First-principles data

the reaction Ru(C6H6)(chd)* → Ru(cyclo[CCHCHCHCHCH])(chd)* + H* on Ru(0001) precovered with 2.5 CN per nm² (1.59 nm² cell, chd: 1,3-cyclohexadiene) was studied in RPBE//rev-vdW-DF2 (remark: the clean surface's cell may differ in width), where its transition-state energy relative to that on the clean surface, both referenced to the gas phase equals -0.01 eV.
Within r²SCAN+rVV10//rev-vdW-DF2, the reaction SiH2Cl2* → SiH2Cl* + Cl* on Si-terminated C54-TiSi2(111) precovered with 10.3 Cl per nm² (1.36 nm² cell) (remark: the same calculation in rev-vdW-DF2 missed its lab check on clean surfaces' barriers; the layer has a lower arrangement that the search missed; the surface itself rearranges; counts from the reactant's rearranged layer; may include a further rebuilding of the surface; only an estimate, as no saddle converged; it binds differently on the clean surface; the clean surface's value is doubtful) is found to have a transition-state energy relative to that on the clean surface, both referenced to the gas phase of 3.37 eV.
Within rev-vdW-DF2, the reaction H2* → 2 H* on Ir(111) precovered with 13.6 F per nm² (1.03 nm² cell) (remark: this method missed its lab check on clean surfaces' barriers; it binds differently on the clean surface; the clean surface's value is doubtful) is found to have a transition-state energy relative to that on the clean surface, both referenced to the gas phase of -0.58 eV.
the reaction MoH2Cp2* + H* → MoHCp2* + H2* on Mo(110) precovered with 11.4 H per nm² (1.75 nm² cell) was studied in optB88-vdW//rev-vdW-DF2 (remark: the same calculation in rev-vdW-DF2 missed its lab check on clean surfaces' barriers; the barrier may be far too high, as the path may not begin at the reactant's lowest pose; the clean surface's value is doubtful; the clean surface's cell may differ in width), where its transition-state energy relative to that on the clean surface, both referenced to the gas phase equals 1.07 eV.
the reaction Rh(C2H4)2(Cp)* → Rh(cyclo[CCHCHCHCH])(C2H4)2* + H* on Rh(111) precovered with 1.9 (Cp) per nm² (1.57 nm² cell) was studied in RPBE//rev-vdW-DF2, where its transition-state energy relative to that on the clean surface, both referenced to the gas phase equals 0.53 eV.
the reaction AlH3(N(CH3)3)* → AlH3* + N(CH3)3* on Al/Ni-terminated NiAl(110) precovered with 22.4 Ni per nm² (0.94 nm² cell) was studied in r²SCAN+rVV10//rev-vdW-DF2 (remark: the same calculation in rev-vdW-DF2 missed its lab check on clean surfaces' barriers; the barrier may be far too high, as the path may not begin at the reactant's lowest pose; may include the slab's own magnetism; only an estimate, as no saddle converged; the clean surface's value is doubtful), where its transition-state energy relative to that on the clean surface, both referenced to the gas phase equals -0.86 eV.
Within optB88-vdW//rev-vdW-DF2, the reaction Al(Cp)* → Al* + (Cp)* on Al-terminated θ-CuAl2(001) precovered with 10.9 Al per nm² (1.46 nm² cell) (remark: the same calculation in rev-vdW-DF2 missed its lab check on clean surfaces' barriers; it binds differently on the clean surface; the clean surface's value is doubtful) is found to have a transition-state energy relative to that on the clean surface, both referenced to the gas phase of -0.35 eV.
Within RPBE//rev-vdW-DF2, the reaction Ru(chd)* → Ru* + chd* on Al-terminated RuAl(100) precovered with 9.3 Al per nm² (1.07 nm² cell, chd: 1,3-cyclohexadiene) (remark: only an estimate, as no saddle converged; the clean surface's value is doubtful) is found to have a transition-state energy relative to that on the clean surface, both referenced to the gas phase of -1.28 eV.
Within RPBE//rev-vdW-DF2, the surface reaction MoCl₅_ad → MoCl₄_ad + Cl_ad on Si-terminated MoSi₂(112) (tetragonal phase) in the presence of 19.4 coadsorbed Mo per nm² (1.24 nm² cell) (remark: the saddle has no imaginary mode on a rigid slab; the clean surface's value is doubtful; further bonds break past the saddle) is found to have a transition-state energy relative to that on the clean surface, both referenced to the gas phase of -4.09 eV.